{"compound": "orthorhombic intermetallic Al₆Re", "space_group": "No. 63", "system": "chemical (antisite) disorder, S_LRO = 0.75, versus 1 for the ordered crystal and 0 for random site occupancy", "method": "GGA-PBEsol", "remark": "the perfect host distorts too", "minimum interatomic distance r_min for Re-Re pairs [angstrom]": 2.49, "shortest Re–Al distance [angstrom]": 2.47, "minimum interatomic distance r_min for Al-Al pairs [angstrom]": 2.48}